Simulation summary

GaN, Ge–N defect pair (Ge_Ga–Nᵢ), overall spin moment 2 μB when the defect charge is +2, 1 μB when it is +1 by HSE (remark: the pair isn't bound at some charges) => ΔQ in the one-dimensional configuration coordinate diagram (+2/+1) 1.91 amu^½ Å, largest atom displacement on changing charge state, +2/+1 0.10 Å